{"compound": "monoclinic GeSi", "space_group": "C2/m", "system": "calculated at 300 K", "method": "r²SCAN", "frequency at 50% cumulative lattice thermal conductivity for 100 nm grains [1/cm]": 94, "frequency at 90% cumulative lattice thermal conductivity for 100 nm grains [1/cm]": 166}
{"compound": "cubic Pd3TlH", "space_group": "Pm-3m", "method": "r²SCAN + spin-orbit coupling", "remark": "The undoped crystal's own electrons and holes change the coefficient by 10 μV/K or more up to 10²¹ per cm³ at 300 K, up to 10²¹ at 600 K and up to 10²¹ at 900 K, and the second set's often at heavier doping and lower temperature too. Those values hang on the overlap, and on giving electrons and holes the same relaxation time. r2SCAN can close a real gap. HSE06 gives these bands no gap", "σ/τ at zero doping and T = 300 K [×10¹⁸ per Ω m s]": 140, "σ/τ at zero doping and T = 600 K [×10¹⁸ per Ω m s]": 140, "σ/τ at zero doping and T = 900 K [×10¹⁸ per Ω m s]": 140}
{"compound": "monoclinic Sr2Ag(BO3)2", "space_group": "C2/m", "method": "r²SCAN", "remark": "may be too low, without LO-TO splitting", "maximum phonon wavenumber [1/cm]": 1386}
{"compound": "triclinic Na4NiTeO6", "space_group": "P-1", "method": "r²SCAN+U", "Na phonon band center [1/cm]": 222, "Ni phonon band center [1/cm]": 219, "Te phonon band center [1/cm]": 254, "O phonon band center [1/cm]": 441}
{"compound": "triclinic MgAl2Te2Se2", "space_group": "P1", "method": "r²SCAN+rVV10 and r²SCAN", "remark": "signs depend on the cell's orientation", "piezoelectric tensor component e21 [C/m²]": -0.01, "piezoelectric tensor component e22 [C/m²]": 0.04, "piezoelectric tensor component e23 [C/m²]": 0.01, "piezoelectric tensor component e24 [C/m²]": 0.01, "piezoelectric tensor component e25 [C/m²]": -0.13, "piezoelectric tensor component e26 [C/m²]": 0.01}
{"compound": "monoclinic Bi10O12(SeO4)3", "space_group": "C2", "system": "electrons as charge carriers", "method": "HSE06 + spin-orbit coupling", "maximum power factor per unit relaxation time (PF/τ) at 300 K [×10¹⁰ W/(m K² s)]": 5.2, "maximum power factor per unit relaxation time (PF/τ) at 600 K [×10¹⁰ W/(m K² s)]": 9.5, "maximum power factor per unit relaxation time (PF/τ) at 900 K [×10¹⁰ W/(m K² s)]": 12}
{"compound": "orthorhombic Mg8B5N10I", "space_group": "Imma", "system": "calculated at 300 K", "method": "r²SCAN", "lattice thermal conductivity along the a axis within a single 100 nm grain [W/mK]": 6.3, "b-axis lattice thermal conductivity of a single 100 nm grain [W/mK]": 4.9, "c-axis lattice thermal conductivity of a single 100 nm grain [W/mK]": 5.5}
{"compound": "Ca2SeS", "space_group": "R-3m", "method": "r²SCAN", "V/N [Å3/atom]": 24.6}
{"compound": "monoclinic ScAs3O9", "space_group": "Cc", "method": "r²SCAN", "remark": "signs depend on the cell's orientation", "piezoelectric tensor component e31 [C/m²]": 0.03, "piezoelectric tensor component e32 [C/m²]": -0.12, "piezoelectric tensor component e33 [C/m²]": 0.06, "piezoelectric tensor component e35 [C/m²]": 0.08}
{"compound": "triclinic YPSe3S", "space_group": "P-1", "system": "calculated at 600 K", "method": "r²SCAN+rVV10", "frequency at 50% cumulative lattice thermal conductivity for 100 nm grains [1/cm]": 35, "frequency at 90% cumulative lattice thermal conductivity for 100 nm grains [1/cm]": 117}
{"compound": "PdV2O6", "space_group": "C2/c", "system": "at 300 K", "method": "r²SCAN", "cubic-to-harmonic force ratio in percent at classical thermal displacements": 15, "four-phonon share of heat-carrying phonon scattering in per cent": 21, "percentage contribution of tunneling to thermal conductivity": 11}
{"compound": "orthorhombic AsPO5", "space_group": "P2_12_12_1", "system": "calculated at 300 K", "method": "r²SCAN", "frequency at 50% cumulative lattice thermal conductivity [1/cm]": 89, "frequency at 90% cumulative lattice thermal conductivity [1/cm]": 203}
{"compound": "CaIrIn4", "space_group": "Pmma", "method": "HSE06 + spin-orbit coupling", "intrinsic Seebeck coefficient at 300 K [μV/K]": 1, "intrinsic Seebeck coefficient at 600 K [μV/K]": 2, "intrinsic Seebeck coefficient at 900 K [μV/K]": 3}
{"compound": "tetragonal HfZrSi2O8", "space_group": "I-4m2", "system": "calculated at 600 K", "method": "r²SCAN", "frequency at 50% cumulative lattice thermal conductivity for 100 nm grains [1/cm]": 105, "frequency at 90% cumulative lattice thermal conductivity for 100 nm grains [1/cm]": 444}
{"compound": "NiAu2GeO4", "space_group": "P2/m", "method": "r²SCAN+U", "arithmetic mean of the phonon frequencies [1/cm]": 332, "Debye temp. (from avg. phonon frequency) [K]": 637, "largest phonon band gap [1/cm]": 0, "ZPVE [meV/atom]": 61.7, "specific isochoric heat capacity cv at T = 298 K [kJ/(kg K)]": 0.265}
{"compound": "beta-BaZrF6", "method": "r²SCAN", "pressure coefficient dω/dp of the highest optical phonon [cm-1/GPa]": 5.0, "mode Grüneisen parameter γ of the highest optical phonon": 0.55, "bulk modulus [GPa]": 60}
{"compound": "hexagonal K3Ta3O6(BO3)2", "space_group": "P-62m", "method": "r²SCAN", "remark": "signs depend on the cell's orientation", "electrooptic constant r11 [pm/V]": -0.87}
{"compound": "tetragonal CsMnAs", "space_group": "P4/nmm", "method": "HSE", "high-frequency dielectric constant": 7.07, "refraction index": 2.66, "optical birefringence": 0.405, "below-gap reflectance": 0.206, "electronic dipole polarizability [Å³ per formula unit]": 13.5}
{"compound": "Ba2LaSbO6", "space_group": "C2/m", "system": "holes", "method": "HSE06 + spin-orbit coupling", "remark": "The holes are so heavy that they may hop rather than move in bands, which the calculation assumes", "Seebeck coefficient (1e+18 cm⁻³ doping, 600 K) [μV/K]": 845, "Seebeck coefficient (1e+19 cm⁻³ doping, 600 K) [μV/K]": 647, "Seebeck coefficient (1e+20 cm⁻³ doping, 600 K) [μV/K]": 448, "Seebeck coefficient (1e+21 cm⁻³ doping, 600 K) [μV/K]": 249}
{"compound": "monoclinic TeS2", "space_group": "C2", "system": "calculated at 300 K", "method": "r²SCAN+rVV10", "lattice thermal conductivity along the a axis [W/mK]": 0.89, "lattice contribution to the b-axis thermal conductivity [W/mK]": 2.0, "lattice thermal conductivity along [001] [W/mK]": 4.2}
{"compound": "trigonal Cd5Te4Se", "space_group": "P3m1", "method": "r²SCAN+rVV10", "mean on-site interatomic force constant (IFC) for Cd [N/m]": 79, "mean on-site interatomic force constant (IFC) for Te [N/m]": 107, "mean on-site interatomic force constant (IFC) for Se [N/m]": 95}
{"compound": "tetragonal BaCaMn2O5", "space_group": "P4/mmm", "system": "calculated at 300 K", "method": "r²SCAN+U", "lattice thermal conductivity along the a axis within a single 100 nm grain [W/mK]": 7.5, "b-axis lattice thermal conductivity of a single 100 nm grain [W/mK]": 7.5, "c-axis lattice thermal conductivity of a single 100 nm grain [W/mK]": 3.4}
{"compound": "M-Nb2O5", "method": "r²SCAN", "remark": "has imaginary modes", "most negative vibrational frequency of the lattice [1/cm]": -85, "maximum phonon wavenumber [1/cm]": 1021}
{"compound": "rhombohedral NaAcPo2", "space_group": "R-3m", "method": "r²SCAN+rVV10", "lattice vibrational free energy at 50 K [meV/atom]": 13, "lattice vibrational free energy at 100 K [meV/atom]": 3, "lattice vibrational free energy at 200 K [meV/atom]": -33, "lattice vibrational free energy at 298 K [meV/atom]": -80, "lattice vibrational free energy at 600 K [meV/atom]": -271, "lattice vibrational free energy at 1000 K [meV/atom]": -585}
{"compound": "hexagonal LuGaO3", "space_group": "P6_3cm", "system": "calculated at 300 K", "method": "r²SCAN", "median free path of the heat carriers [nm]": 140, "median vg of heat-carrying phonons [km/s]": 3.1, "median phonon lifetime (heat-carrying modes) [ps]": 36}
{"compound": "monoclinic Ni3TeO8", "space_group": "P2", "method": "r²SCAN+U", "remark": "may be too low, without LO-TO splitting", "maximum phonon wavenumber [1/cm]": 727}
{"compound": "hexagonal LaInO3", "space_group": "P6_3cm", "method": "r²SCAN", "remark": "signs depend on the cell's orientation", "lattice contribution to the linear electro-optic coefficient r33 [pm/V]": -1.30, "lattice contribution to the linear electro-optic coefficient r13 [pm/V]": 0.40, "lattice contribution to the linear electro-optic coefficient r51 [pm/V]": 0.20}
{"compound": "orthorhombic Zr2S", "space_group": "Pnnm", "method": "GGA-PBEsol", "temperature coefficient of resistivity at 300 K [% per K]": 0.37, "specific electrical resistance at 77 K [μΩ cm]": 16, "8 nm wire resistivity at 300 K along the best of three axes [μΩ cm]": 99, "current-weighted carrier mean free path ℓ (300 K) [nm]": 2.7, "τ_Drude (300 K) [fs]": 11, "electronic thermal conductivity from the Wiedemann–Franz law at 300 K [W/mK]": 6.1}
{"compound": "monoclinic Sn2TeSe6", "space_group": "C2/m", "method": "r²SCAN and r²SCAN+rVV10", "static dielectric constant ε0": 36.3}
{"compound": "tetragonal In2TeSe2", "space_group": "I4_1md", "system": "valence-band holes", "method": "r²SCAN + spin-orbit coupling", "Seebeck coefficient (1e+18 cm⁻³ doping, 600 K) [μV/K]": 601, "Seebeck coefficient (1e+19 cm⁻³ doping, 600 K) [μV/K]": 405, "Seebeck coefficient (1e+20 cm⁻³ doping, 600 K) [μV/K]": 227, "Seebeck coefficient (1e+21 cm⁻³ doping, 600 K) [μV/K]": 102}
{"compound": "wurtzite-derived Zn2PN3", "method": "r²SCAN", "upper limit of the energy barrier to polarisation reversal [meV/atom]": 220, "polar double-well depth (upper bound) [meV/atom]": 220, "upper limit on the intrinsic ferroelectric switching field Esw [MV/cm]": 55.4, "energy of the nonpolar reference structure relative to the polar phase [meV/atom]": 220}
{"compound": "orthorhombic Tl2SnO3", "space_group": "Pnma", "system": "valence-band holes", "method": "r²SCAN + spin-orbit coupling", "Seebeck coefficient (1e+18 cm⁻³ doping, 600 K) [μV/K]": 646, "Seebeck coefficient (1e+19 cm⁻³ doping, 600 K) [μV/K]": 448, "Seebeck coefficient (1e+20 cm⁻³ doping, 600 K) [μV/K]": 249, "Seebeck coefficient (1e+21 cm⁻³ doping, 600 K) [μV/K]": 55}